Simulation summary

r²SCAN+rVV10 gives monoclinic TlAsS₂(001) on top of hexagonal InN(112̄0) a separation work of 1.02 J/m^2, a shortest distance across the interface of 1.89 Å and an interface dipole potential step ΔV of -0.165 eV.